Simulation summary

| Compound | Space group | Case | Theory | Remark | Result |
|---|---|---|---|---|---|
| Hf<sub>2</sub>NbC<sub>3</sub>(10-12) slab | P-3m1, No. 164 | - | RPBE | - | H adsorption energy (RPBE) -0.189 eV |
| MgCd2ZnSe4 | I-4 | (110) surface | RPBE | relaxed again to a volume 9% larger than its try's | H adsorption energy (RPBE) 0.72 eV |
| Zr<sub>2</sub>TiN(10-10) slab | P6<sub>3</sub>/mmc, No. 194 | slab: large | RPBE | - | H adsorption energy (RPBE) -1.18 eV; OH adsorption energy (RPBE) -2.338 eV; difference in adsorption energy (H minus OH) calculated with the RPBE functional 1.15 eV |
| Zr<sub>2</sub>Co<sub>3</sub>Ga(10-12) slab | P6<sub>3</sub>/mmc, No. 194 | - | RPBE | - | H adsorption energy (RPBE) -0.648 eV |
| PrMg<sub>3</sub>Ni(010) slab | Cmmm, No. 65 | - | RPBE | - | H adsorption energy (RPBE) -0.61 eV |
| Mn<sub>3</sub>Ga<sub>2</sub>Al<sub>2</sub>(001) slab | P4/mmm, No. 123 | - | RPBE | - | H adsorption energy (RPBE) -0.13 eV; OH adsorption energy (RPBE) -0.25 eV; difference in adsorption energy (H minus OH) calculated with the RPBE functional 0.13 eV |
| Y<sub>2</sub>CuS(010) slab | Cmcm, No. 63 | - | RPBE | - | H adsorption energy (RPBE) -0.44 eV |
| GaMo<sub>4</sub>Se<sub>4</sub>S<sub>4</sub>(100) slab | F-43m, No. 216 | - | RPBE | - | H adsorption energy (RPBE) 0.53 eV |
| Heusler Ni<sub>2</sub>MnSn(110) slab | Fm-3m, No. 225 | - | RPBE | - | H adsorption energy (RPBE) -0.451 eV |
| FeB-type TiSi(001) slab | Pnma, No. 62 | slab: large | RPBE | - | H adsorption energy (RPBE) -0.04 eV; Cl adsorption energy (RPBE) -1.60 eV; RPBE adsorption energy difference E<sub>ads</sub>(H) − E<sub>ads</sub>(Cl) 1.56 eV |
| Ca<sub>4</sub>Pd<sub>4</sub>Si<sub>3</sub>(100) slab | C2/c, No. 15 | - | RPBE | - | H adsorption energy (RPBE) -0.56 eV; S adsorption energy (RPBE) -2.273 eV; RPBE adsorption energy difference E<sub>ads</sub>(H) − E<sub>ads</sub>(S) 1.72 eV |
| Ba<sub>2</sub>MnO<sub>4</sub>(001) slab | I4/mmm, No. 139 | - | RPBE | - | H adsorption energy (RPBE) -1.14 eV; S adsorption energy (RPBE) 0.22 eV; RPBE adsorption energy difference E<sub>ads</sub>(H) − E<sub>ads</sub>(S) -1.36 eV |
| ordered Ga<sub>0.75</sub>Al<sub>0.25</sub>P(100) slab | P-43m, No. 215 | - | RPBE | - | H adsorption energy (RPBE) 0.41 eV |
| t-Fe<sub>3</sub>B(110) slab | I-4, No. 82 | - | RPBE | - | H adsorption energy (RPBE) -0.044 eV |
| NdPt | Pnma | (210) surface | RPBE | - | H adsorption energy (RPBE) -0.34 eV; S adsorption energy (RPBE) -1.868 eV; RPBE adsorption energy difference E<sub>ads</sub>(H) − E<sub>ads</sub>(S) 1.53 eV |
| Nb<sub>2</sub>Be<sub>3</sub>Al(0001) slab | P6<sub>3</sub>/mmc, No. 194 | - | RPBE | - | H adsorption energy (RPBE) -0.75 eV; S adsorption energy (RPBE) -2.32 eV; RPBE adsorption energy difference E<sub>ads</sub>(H) − E<sub>ads</sub>(S) 1.58 eV |
| Cu2HgSnTe2Se2 | C2 | (100) surface | RPBE | relaxed again to a volume 10% larger than its try's | H adsorption energy (RPBE) 0.75 eV |
| Hf<sub>2</sub>MoTl(110) slab | Fm-3m, No. 225 | slab: large | RPBE | - | H adsorption energy (RPBE) -0.88 eV; N adsorption energy (RPBE) -2.07 eV; RPBE adsorption energy difference E<sub>ads</sub>(H) − E<sub>ads</sub>(N) 1.19 eV |
| Na<sub>2</sub>TlSb<sub>4</sub>(100) slab | Pbam, No. 55 | - | RPBE | relaxed again to a volume 9% larger than its try's | H adsorption energy (RPBE) 0.25 eV; OH adsorption energy (RPBE) 0.03 eV; difference in adsorption energy (H minus OH) calculated with the RPBE functional 0.22 eV |
| CaIrO3 | Cmcm | (130) surface | RPBE | - | H adsorption energy (RPBE) -0.72 eV; CH<sub>3</sub> adsorption energy (RPBE) 0.27 eV; difference in adsorption energy (H minus CH<sub>3</sub>) calculated with the RPBE functional -0.99 eV |
| A15 Nb<sub>3</sub>Te(110) slab | - | - | RPBE | - | H adsorption energy (RPBE) -0.78 eV; N adsorption energy (RPBE) -2.04 eV; RPBE adsorption energy difference E<sub>ads</sub>(H) − E<sub>ads</sub>(N) 1.26 eV |
| Mn<sub>5</sub>Ge<sub>2</sub>Si(001) slab | Cmcm, No. 63 | slab: large | RPBE | - | H adsorption energy (RPBE) -0.59 eV; S adsorption energy (RPBE) -1.88 eV; RPBE adsorption energy difference E<sub>ads</sub>(H) − E<sub>ads</sub>(S) 1.30 eV |
| Mg<sub>2</sub>Ni<sub>3</sub>Si Laves phase(10-11) slab | - | - | RPBE | - | H adsorption energy (RPBE) -0.59 eV; S adsorption energy (RPBE) -2.26 eV; RPBE adsorption energy difference E<sub>ads</sub>(H) − E<sub>ads</sub>(S) 1.67 eV |
| ZrNi2Si2 | I4/mmm | (001) surface, slab: large | RPBE | - | H adsorption energy (RPBE) -0.52 eV |
| FeSiB | Cmcm | (151) surface, slab: large | RPBE | - | H adsorption energy (RPBE) -0.05 eV |
| Mn<sub>2</sub>ZnN(001) slab | Cmcm, No. 63 | - | RPBE | - | H adsorption energy (RPBE) -0.12 eV; OH adsorption energy (RPBE) -0.45 eV; difference in adsorption energy (H minus OH) calculated with the RPBE functional 0.33 eV |
| LuMg<sub>2</sub>Cr<sub>3</sub>S<sub>8</sub>(01-12) slab | R-3m, No. 166 | - | RPBE | - | H adsorption energy (RPBE) 0.24 eV |
| Ti<sub>2</sub>SiN(10-10) slab | P6<sub>3</sub>/mmc, No. 194 | slab: large | RPBE | - | H adsorption energy (RPBE) -0.107 eV |
| W2Mo | Fmmm | (001) surface | RPBE | - | H adsorption energy (RPBE) -0.62 eV; OH adsorption energy (RPBE) -0.918 eV; difference in adsorption energy (H minus OH) calculated with the RPBE functional 0.29 eV |
| chalcopyrite CuInTe<sub>2</sub>(110) slab | - | slab: large | RPBE | - | H adsorption energy (RPBE) 0.66 eV; S adsorption energy (RPBE) 0.48 eV; RPBE adsorption energy difference E<sub>ads</sub>(H) − E<sub>ads</sub>(S) 0.18 eV |
| Cu<sub>5</sub>Sn<sub>2</sub>S<sub>7</sub>(112) slab | C2, No. 5 | - | RPBE | - | H adsorption energy (RPBE) -0.69 eV; OH adsorption energy (RPBE) 0.30 eV; difference in adsorption energy (H minus OH) calculated with the RPBE functional -0.98 eV |
| FeB-type MnB(210) slab | Pnma, No. 62 | slab: large | RPBE | - | H adsorption energy (RPBE) -0.37 eV; S adsorption energy (RPBE) -1.55 eV; RPBE adsorption energy difference E<sub>ads</sub>(H) − E<sub>ads</sub>(S) 1.18 eV |